- NiAlNO (No. 129), (100)-oriented surface, 5.3 Å film: r2SCAN net spin moment 0.2 μB per atom
- Tl2VF6 (Fm-3m): SCAN+rVV10 net spin moment 0.1 μB per atom
- TlCrO₂Cl₂ (No. 25): HSE06 net spin moment 0.5 μB per atom
- Pr2CuO4 (I4/mmm): HSE06 net spin moment 0.5 μB per atom
- Cs₂CdNiF₆ (No. 225): HSE06 (remark: not the ground state) net spin moment 0.2 μB per atom
- V₂Se₃ (No. 8), (010)-oriented surface, 10.3 Å film: PBEsol net spin moment 0.2 μB per atom
- ZrCo₂P₂ (No. 139), (100)-oriented surface, 3.7 Å film: r2SCAN net spin moment 0.0 μB per atom
- iron(II) niobate (No. 12), (010)-oriented surface, 5.6 Å film: HSE06 net spin moment 0.4 μB per atom